α-ZnP2, neutral Zn vacancy (VZn), Zn-rich
functional: r2SCAN
energy of formation: 3.5 eV

La2AlCrO6 (P21/c)
functional: r2SCAN
ρ: 6.64 g/cm³
energy relative to competing phases: 6 meV/atom
cohesive energy: 6.59 eV atom⁻¹

ZrGe2O6 (310) (Pbcn)
functional: r²SCAN+rVV10
γ_surf: 1.7 J m-2

GaO (Imm2)
functional: r2SCAN
ρ: 4.65 g/cm³
energy relative to competing phases: 37 meV/atom
cohesive energy: 4.57 eV atom⁻¹

Hf3Ni4Ge4 (Immm)
functional: LDA
formation energy from the elements: -0.8 eV atom⁻¹

Mg2VO4Cl (Pbcm)
functional: DD-r²SCANH
DD-r2SCANH minimum direct gap minus fundamental gap: 0.00 eV

MnRuP (Pnma)
functional: r2SCAN
shear modulus: 93 GPa
Young's modulus E: 238 GPa

Sr5Si2P6 (Pbam)
functional: r2SCAN
formation energy from the elements: -1.1 eV atom⁻¹

Fe3Ir (110) (Fm-3m)
functional: r2SCAN
O adsorption energy (r2SCAN): -0.957 eV

YMnTeO6 (C2/c)
functional: r²SCAN+U
average volume per atom: 12 Å^3/atom

NaCl-type ZrB
functional: r2SCAN
ρ: 5.72 g/cm³
cohesive energy: 6.38 eV atom⁻¹
Fermi-level density of states: 0.552 per eV per atom
observed: density = 6.7 g/cm³ (NaCl type, X-ray)

Sb4Se3S3 (Pmc21), Ti on Sb's site
functional: the study of a defect (r²SCAN+rVV10, against HSE06's band edges)
ΔHf of the defect at EF = E_VBM + Eg/2 in its most favorable growth limit: 0.92 eV

RbYTe2 (P63/mmc)
functional: r²SCAN+rVV10
calculated min. direct gap: 2.46 eV

HfSnO4 (010) (P2/c), on: anion
functional: r2SCAN
energy of adsorption Ead of H bound to an anion: -0.55 eV

HgCd4Te5 (I-4m2)
functional: r²SCAN+rVV10
ρ: 6.18 g/cm³
energy relative to competing phases: 2 meV/atom
cohesive energy: 2.30 eV atom⁻¹

GdCuW2O8 (P-1)
functional: r²SCAN+U
K0: 119 GPa

stannite-type CuZn2InSe4
functional: HSE06+D3
calculated bandgap: 1.6 eV

Zn4BeS5 (I-4m2)
functional: r2SCAN
shear modulus: 40 GPa
Young's modulus E: 103 GPa

MAX-phase Zr2InN (10-10)
functional: RPBE
energy of nitrogen adsorption with the revised Perdew–Burke–Ernzerhof (RPBE) functional: -1.08 eV

Zr16Ta8CuC16 (P-1), no spin
functional: r2SCAN
ρ: 8.72 g/cm³
cohesive energy: 7.59 eV atom⁻¹
Fermi-level density of states: 0.317 per eV per atom

o-Zr3N4
functional: the study of doping limits (r²SCAN, against HSE06's band edges)
upper limit of the Fermi level under n-type doping, measured down from the CBM: -0.25 eV
p-type doping limit above the VBM: 0.76 eV
lesser of the p-type doping limit above EV and the n-type doping limit below EC: -0.25 eV

SrLaTa2O3N3 (Pc)
functional: HSE06
calculated min. direct gap: 2.10 eV
calculated E_gap with SO coupling: 2.04 eV

LuIr2Si (I41/amd)
functional: r2SCAN
average energy of a set of vacancies: 1.91 eV

Ti3Ge2 (P4/mbm)
functional: PBEsol
average energy of a set of vacancies: 2.40 eV